First-principles data

Al12Rh3Ir [Imm2], +3.6% shear, axes [100] and [001] | r²SCAN | average nearest-neighbor distance ⟨dNN⟩ 2.495 Å | minimum first-shell distance around Rh 2.435 Å | longest Rh bond length in the first coordination shell 2.870 Å
beta-tridymite silica [P63/mmc], +2.4% shear, axes [1-100] and [0001] | HSE | average nearest-neighbor distance ⟨dNN⟩ 1.600 Å | minimum first-shell distance around Si 1.597 Å | longest Si bond length in the first coordination shell 1.606 Å
Ag2Cu2CrTe4 [C2/m], on the lattice of Na2Cu2CrTe4 | r²SCAN | average nearest-neighbor distance ⟨dNN⟩ 2.695 Å | mean Ag-site bond distance (CN = 14) 3.412 Å
Fe5SbAs3 [Imm2], +2.25% shear, axes [001] and [100] | GGA-PBEsol | average nearest-neighbor distance ⟨dNN⟩ 2.378 Å | minimum first-shell distance around Sb 2.489 Å | longest Sb bond length in the first coordination shell 2.602 Å
6H-zinc sulfide, uniaxial ε_[11-20] = +3%, ε⊥ = 0 | HSE | average nearest-neighbor distance ⟨dNN⟩ 2.362 Å | minimum first-shell distance around S 2.361 Å | longest S bond length in the first coordination shell 2.377 Å
Li2RhO3 [Immm], on the lattice of Li2TaO3 | r²SCAN | average nearest-neighbor distance ⟨dNN⟩ 2.011 Å | mean Rh-site bond distance (CN = 6) 2.015 Å
Au4Co4W [Cm], lattice fixed to that of WCo4Rh4 | GGA-PBEsol | average nearest-neighbor distance ⟨dNN⟩ 2.485 Å | mean Au-site bond distance (CN = 12) 2.617 Å
SnAg6SO8 [I41/amd], biaxially strained by +2% in the (110) plane, cell otherwise fixed | r²SCAN | average nearest-neighbor distance ⟨dNN⟩ 1.925 Å | minimum first-shell distance around S 1.486 Å | longest S bond length in the first coordination shell 1.486 Å
BiScO4 [Cmmm], biaxially strained by +1% in the (010) plane, cell otherwise fixed | HSE | average nearest-neighbor distance ⟨dNN⟩ 2.096 Å | minimum first-shell distance around O 2.063 Å | longest O bond length in the first coordination shell 2.144 Å
Ba2Zn2GeSn [P-6m2], +3% uniaxial strain along [0001], other dimensions held | r²SCAN | average nearest-neighbor distance ⟨dNN⟩ 2.953 Å | minimum first-shell distance around Zn 2.633 Å | longest Zn bond length in the first coordination shell 2.633 Å
HfWAg [P4/nmm], on the lattice of HfTaAg | r²SCAN | average nearest-neighbor distance ⟨dNN⟩ 2.875 Å | mean W-site bond distance (CN = 14) 3.084 Å
Pd3Fe2 [Cmcm], 90° spin-spiral state | GGA-PBEsol | average nearest-neighbor distance ⟨dNN⟩ 2.628 Å
In4B2P5Sb [P3m1], on the lattice of Ga4B2P5Sb | r²SCAN | average nearest-neighbor distance ⟨dNN⟩ 2.186 Å | average distance from the In site to its first coordination shell 2.399 Å
V2Nb2B3 [C2/m], lattice fixed to that of Nb2V2C3 | r²SCAN | average nearest-neighbor distance ⟨dNN⟩ 2.071 Å | mean B-site bond distance (CN = 6) 2.153 Å
Ti2ZrBa3O9 [Pmm2], biaxially strained by +3% in the (010) plane, cell otherwise fixed | r²SCAN | average nearest-neighbor distance ⟨dNN⟩ 2.141 Å | minimum first-shell distance around O 1.799 Å | longest O bond length in the first coordination shell 2.186 Å
CuPtFe [Imm2], ↑↑↓ spin order | GGA-PBEsol | average nearest-neighbor distance ⟨dNN⟩ 2.593 Å
MgPbSrH6 [P3m1], +1.2% shear, axes [0001] and [1-100] | HSE | average nearest-neighbor distance ⟨dNN⟩ 2.047 Å | minimum first-shell distance around Mg 1.885 Å | longest Mg bond length in the first coordination shell 2.109 Å
PbAuSb [F-43m], lattice fixed to that of AuSnSb | r²SCAN | average nearest-neighbor distance ⟨dNN⟩ 2.939 Å | mean Pb-site bond distance (CN = 4) 2.939 Å
SrGe2P2 [R-3m], uniaxial ε_[0001] = +1.5%, ε⊥ = 0 | r²SCAN+rVV10 | average nearest-neighbor distance ⟨dNN⟩ 2.623 Å | minimum first-shell distance around Ge 2.518 Å | longest Ge bond length in the first coordination shell 2.518 Å
ZnIn2N [Cmcm], uniaxial ε_[100] = +3%, ε⊥ = 0 | r²SCAN | average nearest-neighbor distance ⟨dNN⟩ 2.444 Å | minimum first-shell distance around In 2.306 Å | longest In bond length in the first coordination shell 2.713 Å
silver tetracyanoborate [P-43m], biaxially strained by +1.6% in the (001) plane, cell otherwise fixed | HSE | average nearest-neighbor distance ⟨dNN⟩ 1.313 Å | minimum first-shell distance around N 1.152 Å | longest N bond length in the first coordination shell 1.152 Å
BiTaLi2O6 [R3], +4.5% shear, axes [0001] and [11-20] | r²SCAN | average nearest-neighbor distance ⟨dNN⟩ 1.967 Å | minimum first-shell distance around Ta 1.938 Å | longest Ta bond length in the first coordination shell 2.063 Å
Ba2GaSn2 [Cmc21], on the lattice of Ba2GaBi2 | r²SCAN | average nearest-neighbor distance ⟨dNN⟩ 3.138 Å | average distance from the Sn site to its first coordination shell 3.385 Å
Pt2HfSe5Te [P3m1], biaxially strained by +1.5% in the (0001) plane, cell otherwise fixed | r²SCAN+rVV10 | average nearest-neighbor distance ⟨dNN⟩ 2.601 Å | minimum first-shell distance around Hf 2.661 Å | longest Hf bond length in the first coordination shell 2.878 Å